Crystal; System; Theory; Remark; Result
gaseous Se(NH2)(OiPr); name: amido(isopropoxo)selenium; binary-encounter-Bethe (BEB) theory on Hartree-Fock orbitals with an ωB97M-V threshold; this method missed its lab check; peak total electron-impact ionization cross section 15.6 Å²
gaseous GeCl2(NH2); name: amidodichlorogermanium; binary-encounter-Bethe (BEB) theory on G0W0 levels//ωB97X-D3(BJ); this method missed its lab check; peak total electron-impact ionization cross section 13.1 Å²
gaseous InMe2(NC4H8); name: dimethyl(pyrrolidino)indium; binary-encounter-Bethe (BEB) theory on G0W0 levels//ωB97X-D3(BJ); this method missed its lab check; peak total electron-impact ionization cross section 25.3 Å²
gaseous As(SiMe3)Cl2; name: dichloro(trimethylsilyl)arsine; binary-encounter-Bethe (BEB) theory on Hartree-Fock orbitals with an ωB97M-V threshold; this method missed its lab check; peak total electron-impact ionization cross section 21.5 Å²
gaseous IrCp(PF3); name: (cyclopentadienyl)(trifluorophosphine)iridium; binary-encounter-Bethe (BEB) theory on G0W0 levels//ωB97X-D3(BJ); "not checked against measurements; a ground state's spin is unsure"; "peak total electron-impact ionization cross section 25.0 Å²; electron energy at the peak of the ionization cross section 79 eV"
gaseous MoCl3(NCMe)2; name: bis(acetonitrile)trichloromolybdenum; binary-encounter-Bethe (BEB) theory on G0W0 levels//ωB97X-D3(BJ); not checked against measurements; "peak total electron-impact ionization cross section 31.8 Å²; electron energy at the peak of the ionization cross section 68 eV"
gaseous Si(allyl)Me3; name: (allyl)trimethylsilane; binary-encounter-Bethe (BEB) theory on Hartree-Fock orbitals with an ωB97M-V threshold; this method missed its lab check; peak total electron-impact ionization cross section 19.3 Å²
gaseous GaBr3(thf); name: tribromo(tetrahydrofuran)gallium; binary-encounter-Bethe (BEB) theory on Hartree-Fock orbitals with an ωB97M-V threshold; this method missed its lab check; peak total electron-impact ionization cross section 24.6 Å²